Simulation summary

An O atom (bonded to 1 In and 2 Ga; 2.62 Å from the defect) at an O vacancy (charge 0; the missing O was bonded to 1 In, 2 Ga and 1 Zn; nearest metals Zn at 1.5 Å, Ga at 1.7 Å, Ga at 2.3 Å, In at 2.4 Å and Ga at 3.7 Å) in low-density amorphous InGaZnO4 (5.53 g/cm³) was studied in HSE06 on r2SCAN geometries (remark: such values missed their lab check; a learned potential made the glass), where its ¹⁷O quadrupolar coupling constant C_Q equals 6.32 MHz. Within r²SCAN, an O atom (bonded to 3 In and 1 Ga at 2.03 to 2.39 Å) in amorphous mixed oxide of indium, gallium and zinc in the atomic proportions 4:1:1 (defect-free, melt-quenched sample 4) (remark: such values missed their lab check; a learned potential made the glass) is found to have a ¹⁷O quadrupolar coupling constant C_Q of 1.51 MHz and a quadrupolar asymmetry parameter ηQ of 0.77. Within HSE06 on r2SCAN geometries, an O atom (bonded to 2 In and 1 Zn; 3.04 Å from the defect) at an O vacancy (charge +2; the missing O was bonded to 3 In and 2 Zn; nearest metals In at 2.5 Å, In at 2.5 Å, Zn at 2.5 Å, In at 2.6 Å and Zn at 2.7 Å) in amorphous indium-zinc oxide (1:5 In:Zn) (remark: such values missed their lab check; a learned potential made the glass) is found to have a ¹⁷O quadrupolar coupling constant C_Q of 5.42 MHz. An O atom (neighbours In at 2.13 Å (which has 5 O), In at 2.16 Å (5 O), Ga at 2.20 Å (5 O), In at 2.33 Å (5 O); 2.44 Å from the defect) at an O vacancy (charge +2; the missing O was bonded to 4 In; nearest metals In at 2.1 Å, In at 2.5 Å, In at 2.6 Å, In at 2.7 Å and Zn at 3.6 Å) in amorphous In-Ga-Zn oxide (In:Ga:Zn = 2:1:1) was studied in r²SCAN (remark: such values missed their lab check; a learned potential made the glass), where its ¹⁷O quadrupolar coupling constant C_Q equals 3.69 MHz and its quadrupolar asymmetry parameter ηQ equals 0.69. An O atom (bonded to 1 Ga and 3 Zn; 3.88 Å from the defect) at interstitial H (charge -1; as a hydroxyl; nearest metals Ga at 2.4 Å, Zn at 2.4 Å, Zn at 2.6 Å, Zn at 2.7 Å and Zn at 2.9 Å) in amorphous mixed oxide of indium, gallium and zinc in the atomic proportions 2:1:2 was studied in HSE06 on r2SCAN geometries (remark: such values missed their lab check; a learned potential made the glass; metals trap two of the electrons, and in HSE06 such forms are almost never as stable as charge +1; includes a lasting rearrangement of the glass), where its ¹⁷O quadrupolar coupling constant C_Q equals 1.45 MHz. An O atom (bonded to 4 Zn at 1.94 to 2.17 Å) in amorphous indium-zinc oxide (1:3 In:Zn) (defect-free, melt-quenched sample 3) was studied in LAK on r2SCAN geometries (remark: such values missed their lab check; a learned potential made the glass), where its ¹⁷O quadrupolar coupling constant C_Q equals 2.40 MHz. Within r²SCAN, an O atom (bonded to 3 In and 1 Zn at 1.97 to 2.31 Å) in amorphous mixed oxide of indium, gallium and zinc in the atomic proportions 3:1:2 (defect-free, melt-quenched sample 1) (remark: such values missed their lab check; a learned potential made the glass) is found to have a ¹⁷O quadrupolar coupling constant C_Q of 3.22 MHz and a quadrupolar asymmetry parameter ηQ of 0.55. An O atom (bonded to 2 In and 2 Ga; 2.64 Å from the defect) at an O vacancy (charge +2; the missing O was bonded to 3 In and 1 Ga; nearest metals Ga at 2.1 Å, In at 2.2 Å, In at 2.6 Å, In at 2.6 Å and Ga at 3.3 Å) in amorphous indium-gallium oxide (2:1 In:Ga) was studied in LAK on r2SCAN geometries (remark: such values missed their lab check; a learned potential made the glass), where its ¹⁷O quadrupolar coupling constant C_Q equals 1.93 MHz. Within r²SCAN, an O atom (neighbours Zn at 1.85 Å (which has 3 O), Zn at 1.97 Å (5 O), In at 2.08 Å (4 O); 2.81 Å from the defect) at an O vacancy holding one H (charge +1; as H on metal; the missing O was bonded to 1 In, 1 Ga and 2 Zn; nearest metals Ga at 1.9 Å, Zn at 2.0 Å, Zn at 2.4 Å, In at 2.8 Å and Zn at 3.6 Å) in amorphous In-Ga-Zn oxide (In:Ga:Zn = 1:3:6) (remark: such values missed their lab check; a learned potential made the glass) is found to have a ¹⁷O quadrupolar coupling constant C_Q of 5.84 MHz and a quadrupolar asymmetry parameter ηQ of 0.27.